DFT results

1. Rb₃KO₈ [I4̄2m]: r²SCAN effective mass of holes in the a–b plane 13 m_e, hole effective mass along c 46 m_e
2. Sr3UO6 [P21/c]: r²SCAN mh at 8° to [100] 2.2 m_e, b-axis hole effective mass 2.3 m_e, hole effective mass at 8° from the c* axis 6.5 m_e
3. Pb₂KP₅O₁₅ [Pc]: r²SCAN hole effective mass at 12° from the normal to the bc plane 2.1 m_e, m* of holes at 12° from the c-axis 3.4 m_e, b-axis hole effective mass 34 m_e
4. Na2AgBiBr6 [R3]: r2SCAN+rVV10 effective mass of holes in the a–b plane 1.1 m_e, hole effective mass along c 0.98 m_e
5. TaNa₅S₄Br₂ [Amm2]: r2SCAN+rVV10 b-axis hole effective mass 0.57 m_e, hole effective mass along c 3.0 m_e, effective mass of holes in the a direction 32 m_e
6. K₄TiS₄ (potassium titanium sulfide) [P4₂/nmc]: r2SCAN+rVV10 effective mass of holes in the a–b plane 4.0 m_e, hole effective mass along c 9.0 m_e
7. C₁₂H₁₂BiI₃N₂ [P1̄]: r2SCAN+rVV10 mh at 11° to [100] 1.3 m_e, hole mass 20° off [101̄] 4.4 m_e, effective hole mass at 7 degrees from the direction perpendicular to the a–c plane 19 m_e
8. VSeCl [C2/m]: r2SCAN+rVV10 hole effective mass at 24° from the c* axis 2.4 m_e, hole mass 4° off [101̄] 4.6 m_e, b-axis hole effective mass 8.6 m_e
9. Al₂CrCl₈ (aluminum chromium chloride) [Pca2₁]: r2SCAN+U+rVV10 effective mass of holes in the a direction 16 m_e, b-axis hole effective mass 22 m_e
10. C₁₃H₁₂Br₂N₂OZn [P1̄]: r2SCAN+rVV10 hole mass 24° off [11̄1] 2.2 m_e, hole mass 10° off [011] 7.7 m_e, hole mass 23° off [111̄] 14 m_e
11. Li₈Bi₂PdO₁₀ (lithium bismuth palladium oxide) [C2/m]: r²SCAN effective mass of holes in the a direction 11 m_e, b-axis hole effective mass 12 m_e
12. LiMo₆Cl₁₃ (lithium molybdenum chloride) [P1̄]: r2SCAN+U hole mass 4° off [011] 12 m_e, hole mass 23° off [11̄1] 38 m_e
13. La₂FeN₃ (lanthanum iron nitride) [Immm]: r²SCAN hole effective mass along c 0.88 m_e, effective mass of holes in the a direction 1.4 m_e, b-axis hole effective mass 2.9 m_e
14. La₃SbO₇ [Cmcm]: r²SCAN effective mass of holes in the a direction 1.1 m_e, hole effective mass along c 5.2 m_e, b-axis hole effective mass 5.2 m_e
15. Ba3SnCl8 [I4/mmm]: r2SCAN+rVV10 effective mass of holes in the a–b plane 1.3 m_e, hole effective mass along c 24 m_e
16. K₄Sm₃BiS₈ (potassium samarium bismuth sulfide) [R3̄m]: r2SCAN+rVV10 effective mass of holes in the a–b plane 1.3 m_e
17. Ba₂B₂O₅ (barium pyroborate) [P2₁/c]: r²SCAN hole mass 7° off [101] 2.5 m_e, hole mass 5° off [101̄] 9.3 m_e, b-axis hole effective mass 22 m_e
18. Nb-Pt-Sn compound Nb₄Pt₅Sn₅ [I4̄]: r²SCAN effective mass of holes in the a–b plane 7.0 m_e, hole effective mass along c 0.81 m_e
19. CaMn₃P₄O₁₄ [P2₁/c]: r2SCAN+U hole effective mass along c 13 m_e, b-axis hole effective mass 15 m_e
20. LiAlI₄O₁₂ [P1̄]: r2SCAN+rVV10 hole effective mass at 26° from the normal to the bc plane 3.2 m_e, m* of holes at 20° from the c-axis 4.8 m_e, effective hole mass along a direction 18 degrees from the crystallographic b axis 6.0 m_e
21. Rb₂Na₂PuSe₄ (rubidium sodium plutonium selenide) [C2/m]: r2SCAN+rVV10 mh at 5° to [100] 3.0 m_e, b-axis hole effective mass 5.1 m_e, hole effective mass at 5° from the c* axis 34 m_e
22. TiCl₄ (titanium(IV) chloride) [P2₁/c]: r2SCAN+rVV10 hole mass 11° off [101] 5.3 m_e, b-axis hole effective mass 8.6 m_e, hole mass 10° off [101̄] 14 m_e
23. Li₂CaNb₂O₇ (lithium calcium niobium oxide) [Imm2]: r²SCAN effective mass of holes in the a direction 1.1 m_e, hole effective mass along c 4.7 m_e, b-axis hole effective mass 17 m_e
24. AgSH (silver hydrosulfide) [Aem2]: r2SCAN+rVV10 b-axis hole effective mass 0.36 m_e, hole effective mass along c 0.53 m_e, effective mass of holes in the a direction 1.2 m_e
25. Ge4Se3S [Pmn21]: r²SCAN effective mass of holes in the a direction 0.22 m_e, b-axis hole effective mass 0.38 m_e, hole effective mass along c 2.6 m_e
26. CsTlTe₂ (cesium thallium telluride) [I4/mcm]: r2SCAN+rVV10 effective mass of holes in the a–b plane 0.98 m_e, hole effective mass along c 0.96 m_e
27. Li₂MnSnCl₆ (lithium manganese tin chloride) [R3]: r2SCAN+U effective mass of holes in the a–b plane 2.0 m_e, hole effective mass along c 2.5 m_e
28. TiAg₂TeO₆ [R3]: r²SCAN effective mass of holes in the a–b plane 4.8 m_e, hole effective mass along c 1.8 m_e
29. Ca₃PbSe₄ (calcium lead selenide) [Cmmm]: r2SCAN+rVV10 effective mass of holes in the a direction 0.44 m_e, hole effective mass along c 0.80 m_e, b-axis hole effective mass 19 m_e
30. MnCrTiO₆ (manganese chromium titanium oxide) [P4₂nm]: r2SCAN+U effective mass of holes in the a–b plane 1.6 m_e, hole effective mass along c 17 m_e
31. NaLiTcBr₆ (sodium lithium technetium bromide) [P3̄1c]: r2SCAN+rVV10 effective mass of holes in the a–b plane 10 m_e, hole effective mass along c 6.0 m_e
32. CeCrZrO6 [P42nm]: r2SCAN+U effective mass of holes in the a–b plane 3.7 m_e, hole effective mass along c 38 m_e